Crystal, System, Functional, Remark, "Ionisation energy of occupied level 1, counted from the highest, degenerate levels grouped [eV]", "Ionisation energy of occupied level 2, counted from the highest, degenerate levels grouped [eV]", "Ionisation energy of occupied level 3, counted from the highest, degenerate levels grouped [eV]", "Ionisation energy of occupied level 4, counted from the highest, degenerate levels grouped [eV]", "Ionisation energy of occupied level 5, counted from the highest, degenerate levels grouped [eV]", "Ionisation energy of occupied level 6, counted from the highest, degenerate levels grouped [eV]"
gaseous SnCl2(OtBu), name: (tert-butoxo)dichlorotin, G0W0@ωB97X-D3(BJ)//ωB97X-D3(BJ), not checked against measurements, 9.2, 10.5, 10.8, 11.3, 11.6, 11.9
gaseous In(O2CH)2, name: bis(formato)indium, G0W0@ωB97X-D3(BJ)//ωB97X-D3(BJ), not checked against measurements, 8.8, 11.3, 11.6, 11.8, 12.2, 13.6
gaseous TiCp2, name: bis(cyclopentadienyl)titanium, G0W0@ωB97X-D3(BJ)//ωB97X-D3(BJ), not checked against measurements, 5.9, 6.4, 8.6, 8.9, 12.5, 13.0
gaseous MnCp, name: (cyclopentadienyl)manganese, G0W0@ωB97X-D3(BJ)//ωB97X-D3(BJ), not checked against measurements, 7.0, 8.5, 8.9, 12.1, 12.4, 12.5